Computed values

RPBE//r2SCAN+rVV10 run on clean amorphous HfO2 surface, reaction Hf(hfac)4* + 4 H* (on O) → Hf vacancy holding 4 H + Hf(hfac)4(g) at a top Hf atom (originally bonded to 5 O), lateral cell area of 1.19 nm² (remark: not checked against measurements; a state may be metastable; crowded by its periodic images; one patch of a glass that a learned potential made) finished: desorption energy of the etching product = -2.20 eV
RPBE//r2SCAN+rVV10 run on α-AlF3(01-12) with one extra AlF3 formula unit, reaction Al(acac)3* → Al(acac)3(g) at the added Al atom (originally bonded to 5 F), lateral cell area of 1.92 nm² (remark: not checked against measurements; a state may be metastable; crowded by its periodic images) finished: desorption energy of the etching product = -0.01 eV
HSE06-D3(BJ)//r2SCAN+rVV10 run on am-Al2O3 with 7.2 F per nm² of surface, reaction Al(Me2amd)2* + F* → Al vacancy + AlF(Me2amd)2(g) (Me2amd = N,N'-dimethylacetamidinate) at a top Al atom (originally bonded to 2 O and 2 F), lateral cell area of 1.11 nm² (remark: not checked against measurements; crowded by its periodic images; one patch of a glass that a learned potential made; the surface is metastable, as it has a lower form) finished: desorption energy of the etching product = 3.21 eV